| Crystal | Space group | Theory | Orientationally averaged ρλ figure of merit [10⁻¹⁶ Ω m²] | Bulk resistivity × MFP, basal plane [10⁻¹⁶ Ω m²] | ρλ product along [001] [10⁻¹⁶ Ω m²] |
|---|---|---|---|---|---|
| CoNiCu2 | P4mm | DFT-PBEsol | 8.347 | 7.463 | 10.94 |